{"formula": "Ru(0001) surface reaction CF3COCHCOCF3(ad) → CF₃C(O)CC(CF₃)O(ad) + H(ad)", "case": "hfac: hexafluoroacetylacetonate", "xc": "rev-vdW-DF2", "breaking C-H bond distance at the TS [angstrom]": 1.61, "ν_imag of the transition state (magnitude, slab frozen) [1/cm]": 866, "Bader charge on the adsorbate in the transition state (net) [e]": -1.36, "zero-point energy correction to the forward activation energy [eV]": -0.17}
{"formula": "CCHCHCHCCHCHC adsorbed on Rh(111)", "xc": "rev-vdW-DF2", "remark": "this method missed its lab check", "formation energy relative to CH₄(g) and H₂(g) [eV]": 7.41}